{"compound": "WMoTa2Se8", "space_group": "Imm2", "system": "Sb(Se) center (site 2 of 4), 6.25% Sb-doped", "method": "DFT-PBEsol", "DOS within ~0.4 eV of E_F [states/eV per atom]": 0.343}
{"compound": "TaZrBa2O6", "space_group": "Fm-3m", "system": "neutral V(Ba) center, 40 atoms/cell", "method": "DFT-PBEsol", "remark": "doubtful", "DOS within ~0.4 eV of E_F [states/eV per atom]": 0.145}
{"compound": "Ni2Co3Si10", "space_group": "P-1", "system": "Cu(Ni) center, site fraction 1/4", "method": "DFT-PBE", "DOS within ~0.4 eV of E_F [states/eV per atom]": 0.184}
{"compound": "rock-salt hafnium nitride", "method": "DFT-PBE", "DOS within ~0.4 eV of E_F [states/eV per atom]": 0.287}
{"compound": "In5Ta2Hf4", "space_group": "C2/c", "method": "optB88-vdW", "DOS within ~0.4 eV of E_F [states/eV per atom]": 0.840}
{"compound": "Pt2Si3C3Sn2", "space_group": "P3m1", "system": "B(C) center (next to 1 Si), site fraction 1/12", "method": "DFT-PBE", "DOS within ~0.4 eV of E_F [states/eV per atom]": 0.239}
{"compound": "TiAl", "space_group": "P-6m2", "system": "neutral Al vacancy, 36-atom cell", "method": "DFT-PBE", "DOS within ~0.4 eV of E_F [states/eV per atom]": 1.129}
{"compound": "Co2AsSb", "space_group": "Cm", "method": "DFT (LDA)", "DOS within ~0.4 eV of E_F [states/eV per atom]": 0.667}
{"compound": "niobium disilicide", "space_group": "P3_212", "system": "neutral V(Nb) center, 27 atoms/cell", "method": "RPBE", "DOS within ~0.4 eV of E_F [states/eV per atom]": 0.327}
{"compound": "TiMoS2Te2", "space_group": "P-6m2", "system": "Br substituting for S, 1 in 8", "method": "r²SCAN+rVV10", "remark": "doubtful", "DOS within ~0.4 eV of E_F [states/eV per atom]": 0.683}
{"compound": "MoSi2-type Ni2Ta", "system": "Ti(Ta) center, 20% Ti-doped", "method": "DFT-PBEsol", "DOS within ~0.4 eV of E_F [states/eV per atom]": 0.485}
{"compound": "C54-titanium disilicide", "system": "+2.4% biaxial strain in the (001) plane", "method": "DFT-r2SCAN", "DOS within ~0.4 eV of E_F [states/eV per atom]": 0.333}
{"compound": "Ga2Ca", "space_group": "P6_3/mmc", "system": "neutral C(i) center, 24 atoms/cell", "method": "PBE+D3(BJ)", "DOS within ~0.4 eV of E_F [states/eV per atom]": 0.308}
{"compound": "ZrHfH4", "space_group": "Imma", "system": "neutral V(H) center (next to 6 H, 3 Hf and 1 Zr), 24 atoms/cell", "method": "DFT-r2SCAN", "DOS within ~0.4 eV of E_F [states/eV per atom]": 0.215}
{"compound": "MoAs2", "space_group": "I4/mmm", "method": "DFT (LDA)", "DOS within ~0.4 eV of E_F [states/eV per atom]": 0.632}
{"compound": "Ti4C3", "space_group": "R-3m", "system": "P(C) center (6-fold site), site fraction 1/12", "method": "DFT (LDA)", "DOS within ~0.4 eV of E_F [states/eV per atom]": 0.646}
{"compound": "SnBiPt2", "space_group": "P-6m2", "method": "DFT-r2SCAN", "DOS within ~0.4 eV of E_F [states/eV per atom]": 0.401}
{"compound": "rock-salt titanium carbide", "space_group": "Fm-3m", "system": "Mo(Ti) center, site fraction 1/16", "method": "DFT-PBEsol", "DOS within ~0.4 eV of E_F [states/eV per atom]": 0.226}
{"compound": "Al3N2P", "space_group": "P3m1", "system": "Cd substituting for Al (next to 1 N), 16.7% Cd", "method": "DFT-PBE", "DOS within ~0.4 eV of E_F [states/eV per atom]": 0.164}
{"compound": "B2 MnV", "system": "neutral Vac(Mn) center, 32 atoms/cell", "method": "PW91", "remark": "doubtful: the average over energy may be far from the value at the Fermi level itself, and can even change the other way", "DOS within ~0.4 eV of E_F [states/eV per atom]": 0.526}
{"compound": "WMoPt2", "space_group": "Pmm2", "system": "Au substituting for Pt (site 1 of 2), 25% Au", "method": "AM05", "DOS within ~0.4 eV of E_F [states/eV per atom]": 0.660}
{"compound": "PbGaAu2Li4", "space_group": "R3m", "system": "In(Pb) center, site fraction 1/4", "method": "PBE+D3", "DOS within ~0.4 eV of E_F [states/eV per atom]": 0.276}
{"compound": "SrCaPt6O8", "space_group": "Pm-3", "method": "PBE+rVV10L", "DOS within ~0.4 eV of E_F [states/eV per atom]": 0.221}
{"compound": "rutile VO2", "space_group": "P42/mnm", "system": "N substituting for O, 1 in 16", "method": "DFT-PBE", "DOS within ~0.4 eV of E_F [states/eV per atom]": 0.696}